We ran r²SCAN+U on O3-NaCrO2 and found that its energy of formation is -2.27 eV/atom. Experimentally, NaCrO2 (R-3m) has a formation enthalpy of -875.3 kJ/mol (298 K).

We ran r²SCAN+U on monoclinic LiNi3AlO5 (C2/m) and found that its energy of formation is -1.93 eV/atom.

When monoclinic Tl2HfS3 (P2_1/m) is calculated with r2SCAN, the energy of formation is -1.18 eV/atom.

When monoclinic CuAlSeS (Cc) is calculated with r2SCAN, the energy of formation is -0.86 eV/atom.

When cubic Ag3TiTe4 (P-43m) is calculated with r²SCAN+rVV10, the energy of formation is -0.28 eV/atom.

When Rh3Sn (P63/mmc) is calculated with r2SCAN, the energy of formation is -0.27 eV/atom.

When monoclinic ZnCrF5 (C2/c) is calculated with r²SCAN+U, the energy of formation is -2.81 eV/atom.

When orthorhombic LiCaSb (Pnma) is calculated with r²SCAN+rVV10, the energy of formation is -1.11 eV/atom.

When cubic La4As3 (I-43d) is calculated with r²SCAN+rVV10, the energy of formation is -1.55 eV/atom.

We ran r2SCAN on CaHgZn2S4 (I-42m) and found that its energy of formation is -1.04 eV/atom.

When triclinic Fe3Al3Ge2 (P-1) is calculated with r2SCAN, the energy of formation is -0.03 eV/atom.

We ran r²SCAN+D4 on C4H2ON3ClF6 (P21/c) and found that its energy of formation is -1.06 eV/atom.

When hexagonal HfZr3 (P6_3/mmc) is calculated with r2SCAN, the energy of formation is 0.01 eV/atom.

When monoclinic Mg7In5 (C2/m) is calculated with r2SCAN, the energy of formation is -0.09 eV/atom.

When triclinic Ti15VO24 (P1) is calculated with r²SCAN+U, the energy of formation is -3.11 eV/atom.

When tetragonal Ti2TcHg (P4/mmm) is calculated with r2SCAN, the energy of formation is -0.37 eV/atom.

We ran r²SCAN+rVV10 on rhombohedral K4NaCl5 (R-3m) and found that its energy of formation is -2.25 eV/atom.

We ran r2SCAN on AlNb3O9 (C2/c) and found that its energy of formation is -2.83 eV/atom.

When Sc2GaAs (Cmcm) is calculated with r2SCAN, the energy of formation is -1.13 eV/atom.

We ran r2SCAN on trigonal V8Ga4CN3 (P-3m1) and found that its energy of formation is -0.79 eV/atom.

When orthorhombic ZrAsS (Immm) is calculated with HSE06+D3, the energy of formation is -1.50 eV/atom.

When tetragonal K2Na4Co2O5 (P4_2/mnm) is calculated with r²SCAN+rVV10, the energy of formation is -1.42 eV/atom.

We ran r2SCAN on orthorhombic TiMoN2 (Pmmn) and found that its energy of formation is -1.19 eV/atom.

When orthorhombic La3SiN (Pnma) is calculated with r2SCAN, the energy of formation is -0.96 eV/atom.